[r²SCAN] YLu2As3 (I4/mmm): ΔH_f = -1.75 eV/atom
[GGA-PBEsol] Ag1 Al1 Se2 Si1 Te2 (P1, #1): ΔH_f = -0.32 eV/atom
[SCAN] Ca1 Pb4 Te5 (R-3m, #166) (remark: doubtful: it includes the strain energy of another functional's geometry): ΔH_f = -0.66 eV/atom
[LDA] HfNbCPb (P-3m1) (remark: doubtful: it includes the strain energy of another functional's geometry): ΔH_f = -0.52 eV/atom
[PET-MAD-S 1.6 (machine-learned potential)] Ca2 F8 Ge1 (C2/m, #12): ΔH_f = -3.56 eV/atom
[OFR2] Ir1 Ni2 Ta1 (P4/mmm, #123): ΔH_f = -0.47 eV/atom
[GGA-PBEsol] C1 O2 Zr6 (P-31m, #162): ΔH_f = -1.48 eV/atom
[SevenNet-l3i5 (machine-learned potential)] Ge4 Ni2 Ta1 Zr1 (P4mm, #99): ΔH_f = -0.55 eV/atom